| Formula | Space group | Case | Theory | Result |
|---|---|---|---|---|
| AuPd₅Y₂ | I4/mmm | - | r2SCAN | electric field gradient (EFG) Vzz at gold nuclei -18.8 ×10²¹ V/m²; asymmetry parameter of the electric field gradient at Au 0.00; Au quadrupolar coupling constant CQ (absolute value) 248 MHz; highest NQR transition frequency for Au 124 MHz |
| Cs₂PoF₇ | C2/c | - | r2SCAN | first-neighbor distance r(Po–F) 2.10 angstrom; first-neighbor distance r(Cs–F) 2.96 angstrom |
| LiIr(SO4)2 | C2/m | - | r2SCAN | Ir quadrupolar coupling constant CQ (absolute value) 104 MHz; highest NQR transition frequency for Ir 57.8 MHz |
| CoNb | Cmcm | - | r2SCAN + spin-orbit coupling | magnetocrystalline anisotropy coefficient 0.062 MJ/m³; magnetocrystalline anisotropy energy 0.011 meV per magnetic atom |
| K₂CaZr(C₂O₄)₄·8H₂O | I-4 | - | r2SCAN+rVV10 and r2SCAN | Fröhlich coupling constant α for electrons 11.8 |
| Al₂AuSr | Cmcm | - | r2SCAN | electric field gradient (EFG) Vzz at gold nuclei -10.6 ×10²¹ V/m²; asymmetry parameter of the electric field gradient at Au 0.86 |
| BaSi₆ON₈ | Imm2 | Mn dopant on a Si site (Mn_Si), site 8e, (x, y, z) = (0.2, 0.34, 0.97), μ limit with the lowest defect E_form | r2SCAN with HSE06 band edges | ΔEf(q = +1) with the Fermi energy at the VBM 0.66 eV |
| NiSr₆Ba₈ | R-3 | - | r2SCAN | electric field gradient (EFG) Vzz at strontium nuclei -0.73 ×10²¹ V/m²; asymmetry parameter of the electric field gradient at Sr 0.64; Sr quadrupolar coupling constant CQ (absolute value) 5.35 MHz; highest NQR transition frequency for Sr 0.861 MHz; electric field gradient (EFG) Vzz at nickel nuclei -0.62 ×10²¹ V/m²; asymmetry parameter of the electric field gradient at Ni 0.00 |